Calculated properties

DFT-PBEsol gives rhombohedral Pb2CdSnSe4 in R3m (ε_[0001] = +1.6%, uniaxial) a lowest optical phonon at the zone centre (negative if imaginary) of 43.30 cm⁻¹. DFT (r2SCAN) predicts that tetragonal Mn2PtGe in P4/mmm (-3.6% strain along [100], no Poisson relaxation) has a lowest optical phonon at the zone centre (negative if imaginary) of 111.4 cm⁻¹. PET-OMAD-S (machine-learned potential) predicts that Pt3Al in Pm-3m has a lowest optical phonon at the zone centre (negative if imaginary) of 108.5 cm⁻¹. DFT-PBEsol gives cubic Y2CuAu in Fm-3m a lowest optical phonon at the zone centre (negative if imaginary) of 58.73 cm⁻¹. DFT-PBEsol predicts that Y2TeS in R3m has a lowest optical phonon at the zone centre (negative if imaginary) of 127.8 cm⁻¹. DFT-PBEsol predicts that trigonal KSrTlCl6 in P312 has a lowest optical phonon at the zone centre (negative if imaginary) of 13.25 cm⁻¹, a mean electronic relative permittivity of 2.849 and a long-wavelength refractive index (mean over directions) of 1.688. DFT (r2SCAN) gives tetragonal Ta3Pd2 in I4/mmm ((001) in-plane biaxial strain of +2%) a lowest optical phonon at the zone centre (negative if imaginary) of 95.70 cm⁻¹. DFT-PBEsol predicts that trigonal Mo6N in P-31m has a lowest optical phonon at the zone centre (negative if imaginary) of 111.8 cm⁻¹.